HF adsorbed on bare tetragonal W2N(001), of the β-Mo2N type, coverage 0.68 per nm², intact | vdW-DF2 (remark: the surface is metastable, as it has a lower form; at best metastable, as a reacted form is lower in r2SCAN+rVV10) | minimum F-W distance between adsorbate F and surface W: 2.44 Å
single gas-phase pair of neutral Na and W atoms, pair energy minus the sum of the isolated-atom energies, lowest state found | scalar-relativistic MP2 (remark: not checked against measurements) | pair potential V(r) at r = 0.3 Å: 4947.4 eV | pair potential V(r) at r = 0.35 Å: 3284.9 eV | pair potential V(r) at r = 0.4 Å: 2274.1 eV | pair potential V(r) at r = 0.45 Å: 1623.6 eV | pair potential V(r) at r = 0.5 Å: 1179.6 eV | pair potential V(r) at r = 0.6 Å: 641.2 eV
pyridine/Cu(111), clean surface, coverage 1.14 × 10¹⁴ cm⁻², molecular state | vdW-DF2 | minimum N-Cu distance between adsorbate N and surface Cu: 2.20 Å
Mo_4 on TiN(111) with the next N plane completely substituted by O, lowest in energy among the heaped or upright isomers | r2SCAN+rVV10 (remark: an idealized termination) | closest Mo···Mo contact within the cluster: 2.24 Å | nearest-neighbor distance to a surface O atom: 2.10 Å | cluster net charge from Bader analysis: 2.17 e | Hirshfeld net spin population N↑ − N↓ of the cluster: 1.0 μ_B | cluster–substrate binding energy excluding the relaxation of the detached cluster (positive = bound): 6.01 eV
the reaction BH2Br* → BH2* + Br* on Mo(321) | rev-vdW-DF2 | breaking B-Br bond distance at the TS: 2.42 Å | abs(ν_imag) at the TS, rigid slab: 94 cm^-1 | q_ads(TS), net Bader charge: -0.95 e | ΔZPE‡ (forward): -0.02 eV
baddeleyite-type HfO2, Mg–vacancy defect pair (Mg_Hf–V_O), charge +1, spin 1/2, on the O site with 3 Hf at a mean 2.08 Å, about C1 symmetry, nucleus: Mg with 6 O at 2.07 to 2.18 Å, part of the defect, 2.18 Å from the atom with the most spin | DD-PBE0 on HSE06 geometries (remark: this charge is never the stable one; the isotropic part lacks core polarization) | isotropic hyperfine constant a(²⁵Mg): 2.45 MHz | dipolar hyperfine constant b(²⁵Mg) with A∥ = a + 2b: -0.33 MHz
gas-phase DEA channel MgBr(NH2) + e⁻ → MgBr + NH2⁻ | CCSD(T)//ωB97X-D3(BJ) (remark: not checked against measurements) | thermochemical threshold E_th(0 K): 2.85 eV
ZnInGaO4 (R3m), B on Ga's site | HSE | free-to-bound emission linewidth at 300 K (electron capture in charge state +1): 0.63 eV
reactant complex of the gas-phase oxidative addition Mo(CH2CHCH2)Cp(CO) + SiH4 → MoH(CH2CHCH2)(SiH3)Cp(CO), multiplicity = 1 | PBE0-D3(BJ)//ωB97X-D3(BJ) (remark: not checked against measurements) | H(298 K) − ΣH(free reactants, 298 K): -5.6 kJ mol⁻¹
a-InZnO (In:Zn = 2:1), O atom (bonded to 1 In and 3 Zn; 2.45 Å from the defect) at an O vacancy holding two H (charge +2; as one H on metal and a hydroxyl; the missing O was bonded to 2 In and 2 Zn; nearest metals In at 2.0 Å, Zn at 2.1 Å, In at 2.7 Å, Zn at 3.3 Å and Zn at 3.4 Å) | r²SCAN (remark: not checked against measurements; a learned potential made the glass; without the cell's charged background, about 0.2 eV higher per unit of positive charge; with the core hole its sign may differ) | initial-state chemical shift of the O 1s binding energy from its mean in the defect-free film: 0.07 eV | O 1s binding energy shift in the initial-state approximation, relative to the same atom without the defect: -0.10 eV
amorphous In-Ga-Zn-O (In:Ga:Zn = 1:3:2), Zn atom (bonded to 5 O; to 4 O without the defect; 3.66 Å from the defect) at interstitial H (charge -1; as H on metal; nearest metals Zn at 1.6 Å, In at 2.1 Å, Ga at 2.4 Å, Ga at 3.1 Å and Ga at 3.2 Å) | LAK on r2SCAN geometries (remark: such values missed their lab check; a learned potential made the glass; usually not the lowest form at this charge; includes a lasting rearrangement of the glass) | QCC C_Q for Zn-67: 20.1 MHz
Ti (P63/mmc), randomly distributed N interstitials, defect-to-lattice-site ratio 6.2:100 | GGA-PBEsol | typical N–N nearest-neighbor distance: 3.36 Å | typical interatomic distance from nitrogen to the closest titanium atom: 2.04 Å | typical Ti–Ti nearest-neighbor distance: 2.83 Å
aqueous [FeCl3(H2O)3], octahedral, sextet | B3LYP-D4/C-PCM with 12 explicit outer waters | Fe–Cl bond length (avg.): 2.349 Å | average iron–water bond length: 2.129 Å | number of H-bonds donated by the solute to the outer waters: 5 | no. of H-bonds accepted from outer H₂O: 2
gaseous PtS⁻, doublet, anion of: platinum monosulfide | ωB97X-D3(BJ) | net Hirshfeld charge on the Pt atom: -0.44 e | net Hirshfeld charge on the S atom: -0.56 e | Hirshfeld spin population ρ_spin(Pt): 0.48 | Hirshfeld spin population ρ_spin(S): 0.52
hfac ligand loss on Ru(0001) (AlH2(hfac)* → AlH2* + hfac*), hfac: hexafluoroacetylacetonate | rev-vdW-DF2 | breaking Al-O bond distance at the TS: 3.07 Å | abs(ν_imag) at the TS, rigid slab: 62 cm^-1 | q_ads(TS), net Bader charge: -0.60 e | ΔZPE‡ (forward): -0.03 eV
ordered Hf0.5Zr0.5O2 (Pc), H–O defect pair (H_i–O_i), polar orthorhombic phase, Hf and Zr in alternate (001) planes, charge +1, on the O site with 2 Zr at 2.04 to 2.16 Å and 1 Hf at 2.13 Å, atom: Zr with 8 O at 2.10 to 2.34 Å, 2.1 Å from the defect | PBEsol ΔSCF on r2SCAN geometries (remark: such values missed their lab check, which had only other elements) | Zr 3d core-level binding energy shift from the defect-free crystal: 0.14 eV
single Pt-for-Rh substitution 2.3 Å under the mixed Al–Rh termination of RhAl(110) | RPBE on rescaled rev-vdW-DF2 geometries (remark: the same calculation in rev-vdW-DF2 missed its lab check on pure metals) | formation energy of substitutional Pt on the Rh site (referenced to the elemental solids): 0.10 eV | energy change on moving the impurity to this site from an equivalent site 4.3 Å below the surface: -0.18 eV
A15 Mo3Sn (Pm-3n) | LAK (remark: not checked against measurements) | G/A (ballistic) across (001): 0.773 ×10¹⁵ S/m² | G/A (ballistic) across (110): 0.756 ×10¹⁵ S/m² | G/A (ballistic) across (111): 0.759 ×10¹⁵ S/m² | direction-averaged specific Sharvin conductance: 0.763 ×10¹⁵ S/m²
beta-LiAg (Pm-3m), orientation-averaged, single crystal, diffuse surface scattering (p = 0) | PBEsol + a Boltzmann size-effect model (remark: not checked against measurements; its bulk resistivity comes from a calculation that missed its lab check) | 295 K resistivity of a square nanowire, 5 nm × 5 nm cross-section: 26.4 μΩ-cm | 295 K resistivity of a square nanowire, 10 nm × 10 nm cross-section: 16.8 μΩ-cm | 295 K resistivity of a square nanowire, 20 nm × 20 nm cross-section: 11.9 μΩ-cm | 295 K resistivity of a square nanowire, 50 nm × 50 nm cross-section: 8.92 μΩ-cm
gaseous HfHF2, name: difluorohydridohafnium | binary-encounter-Bethe (BEB) theory on Hartree-Fock orbitals with an ωB97M-V threshold (remark: not checked against measurements; Hartree-Fock's electronic state may differ from DFT's) | electron-impact total ionization cross section (TICS) at 10 eV: 0.240 Å² | electron-impact total ionization cross section (TICS) at 12 eV: 0.484 Å² | electron-impact total ionization cross section (TICS) at 15 eV: 1.11 Å² | electron-impact total ionization cross section (TICS) at 20 eV: 2.20 Å² | electron-impact total ionization cross section (TICS) at 30 eV: 4.06 Å² | electron-impact total ionization cross section (TICS) at 50 eV: 5.61 Å²
P21/c ZrO2 doped with 12.5% Ce on cation sites, the dopants filling adjacent cation planes in turn perpendicular to the b axis of the polar phase, no applied stress or strain, modeled with a Zr28Ce4O64 cell | HSE (remark: not checked against measurements) | calculated E_g (counting any defect levels): 4.11 eV
a-Al2O3 with an OH site density of 7.2 sites/nm², reaction [C2H3O2]* + MoCp2H2 → H* + [C2H3O2]MoH(C5H5)2* (MoCp2H2 = bis(cyclopentadienyl)dihydridomolybdenum) at a full inhibitor layer of acetic acid (bound by AcOH + OH* → C2H3O2* + H2O; 5.4 per nm²), less one molecule per cell,, A = 1.11 nm² per cell | optB88-vdW//r2SCAN+rVV10 (remark: not checked against measurements; one patch of a glass that a learned potential made; the reference layer relaxed to a lower form; the slab has a lower form) | reaction energy before product desorption, relative to the separated reactants: 0.84 eV
gas-phase silyl group transfer between WF6 and SiH2Cl2 producing W(SiHCl2)F5 and HF | transition-state theory with Eckart tunneling on ωB97M-V//ωB97X-D3(BJ) (remark: not checked against measurements) | base-10 logarithm of the limiting high-pressure rate constant k_∞ in cm³ molecule⁻¹ s⁻¹ at 100 °C: -44.0 | base-10 logarithm of the limiting high-pressure rate constant k_∞ in cm³ molecule⁻¹ s⁻¹ at 200 °C: -37.8 | base-10 logarithm of the limiting high-pressure rate constant k_∞ in cm³ molecule⁻¹ s⁻¹ at 300 °C: -33.6 | base-10 logarithm of the limiting high-pressure rate constant k_∞ in cm³ molecule⁻¹ s⁻¹ at 400 °C: -30.7
gas-phase DEA channel Ir(PF3)3 + e⁻ → Ir(PF3)2 + PF3⁻ | ωB97M-V//ωB97X-D3(BJ) (remark: not checked against measurements) | thermochemical threshold E_th(0 K): 2.24 eV
interstitially incorporated H2 molecule in amorphous indium-gallium oxide (In:Ga molar ratio of 3:1), E_F = E_CBM, with respect to H2(g) | HSE (remark: a learned potential made the glass; not checked against measurements) | standard deviation σ of the defect formation energy over sites neighbouring voids for intact H2 in the 0 charge state: 0.07 eV
beta-Si3N4 (P63/m), O–vacancy defect pair (O_N–V_N), charge -1, spin 1/2, on the N site with 3 Si at a mean 1.73 Å and the N site with 3 Si at a mean 1.74 Å, about Cs symmetry, nucleus: N with 3 Si at 1.72 to 1.90 Å, 1.9 Å from the atom with the most spin, mean of 2 alike | r2SCAN on HSE06 geometries (remark: in a test radical the isotropic part was over 25% off the all-electron value) | a_iso(¹⁴N): 6.63 MHz | dipolar hyperfine coupling T of ¹⁴N (A∥ = A_iso + 2T): 1.91 MHz
Ruddlesden-Popper Sr2TiO4 with 1 K for Sr and 1 Ta for Ti in 4 formula units, lowest arrangement found, stress-free, space group Pmm2, the ideal Ruddlesden-Popper cell's axes a ≤ b, single domain at 0 K and fixed strain | GGA-PBEsol (remark: the same calculation in r2SCAN+rVV10 missed its lab check; the cell is polar, so this may be a frozen ferroelectric's response) | static relative permittivity ε_r (lowest principal value): 17.5 | second-largest principal static dielectric constant: 134 | static relative permittivity ε_r (maximum principal value): 138
180° ferroelectric domain wall parallel to (010) in the polar orthorhombic (Pca2_1) phase of ZrO2, with the tetragonal pattern reversed and the polar layers in register, which is locally Pbca, strained across the polar axis by 0% along a and +1.5% along b | r2SCAN+rVV10 | average bond length of Zr in the domain interior: 2.167 Å | mean bond distance around Zr atoms at the domain wall: 2.165 Å | mean zirconium bond length at the transition state of the moving domain wall: 2.207 Å
TiBr2 adsorbed on Si-terminated C49-TiSi2(021) (axes a < c < b) | rev-vdW-DF2 | sum of net atomic Bader charges over the adsorbate: 0.24 e | adsorbate-induced work function change, one adsorbate per 1.36 nm²: 0.30 eV | highest harmonic vibrational frequency of the adsorbate: 324 cm^-1
YRhGa (Pnma), structure optimized with r2SCAN, axes chosen so that c > a > b | r²SCAN | resistivity–mean free path product for transport along a, constant-λ approximation: 15.5 ×10⁻¹⁶ Ω m² | ρλ along the b axis at constant λ: 9.58 ×10⁻¹⁶ Ω m² | resistivity–mean free path product for transport along c, constant-λ approximation: 49.5 ×10⁻¹⁶ Ω m² | ρ·λ (constant-MFP model, with ρ taken as 3/Tr σ): 15.9 ×10⁻¹⁶ Ω m²
WSi2 (I4/mmm), C11b structure, in shear on (010) along [100], other stresses relaxed | r²SCAN (remark: past the first instability in r2SCAN) | lowest phonon frequency at 17.5% shear strain (small-supercell wavevectors, translational modes excluded, negative if imaginary): -3.66 THz | lowest phonon frequency at 21% shear strain (small-supercell wavevectors, translational modes excluded, negative if imaginary): -5.24 THz | lowest phonon frequency at 24.5% shear strain (small-supercell wavevectors, translational modes excluded, negative if imaginary): -6.20 THz
HCl adsorbate on Co(0001) | rev-vdW-DF2 | change in zero-point energy upon adsorption: 0.02 eV | sum of net atomic Bader charges over the adsorbate: 0.01 e | adsorbate-induced work function change, one adsorbate per 0.85 nm²: -0.42 eV | highest harmonic vibrational frequency of the adsorbate: 2678 cm^-1